With HSE06+D3, we obtain for Al2O2(CO3) (Pca21) a formation energy of -2.5 eV/atom.

Calculations on Sr2Ag2BiAs (Pmmn) with a learned potential, on a structure that the potential relaxed and DFT didn't yield a volume by a learned potential, on a structure that it relaxed and DFT didn't of 26.62 Å³ per atom, a formation energy by a learned potential, on a structure that it relaxed and DFT didn't of -0.762 eV per atom and an energy above rivals by a learned potential, on a structure that it relaxed and DFT didn't of 15 meV per atom.

With r2SCAN, we obtain for Li2SiF6 (P321) a volume of 10 Å³/atom.

Calculations on hexagonal LaRu (P63/mmc) with r2SCAN yield a volume of 25 Å³/atom.

With PET-MAD, harmonic, on a structure that the potential relaxed and DFT didn't, we obtain for trigonal TiSi2N4 (P-3m1) a lowest optical phonon at Γ (negative if imaginary) by a learned potential of 148 cm⁻¹, a highest phonon at Γ without the LO shift by a learned potential of 982 cm⁻¹, a lowest phonon among the waves that double the cell (negative if imaginary) by a learned potential of 44 cm⁻¹, a most imaginary phonon (negative, or 0 if there is none) by a learned potential of 0 cm⁻¹, a top of the phonon spectrum by a learned potential of 982 cm⁻¹ and a mean phonon frequency by a learned potential of 545 cm⁻¹.

With r2SCAN+rVV10, we obtain for triclinic TiWO5 (P-1) a formation energy of -2.8 eV/atom.

Calculations on rhombohedral YHf3N3 (R-3m) with r2SCAN yield a volume of 14 Å³/atom.

With r2SCAN+U, by a search for non-collinear orders, we obtain for rhombohedral KMoO2 (R-3m) a net moment with spins free to turn of 0.00 μB per formula unit.